Simulation summary

We ran PBEsol on rutile hafnium dioxide (P42/mnm) (under uniaxial strain of -1% in the [100] direction) and found that its E_strained − E_unstrained is 0.564 meV per atom and its uniaxial stress (tension positive) is -1.348 GPa.